Q: What does r2SCAN+rVV10 give for Fm-3m RbI(100) on P21/c Ba2TiO4(10-1)?
A: The work per unit area to separate the interface into two free surfaces is 0.388 J m⁻², the d<sub>min</sub> (film–substrate) is 2.68 Å and the interface dipole is 0.0643 eV.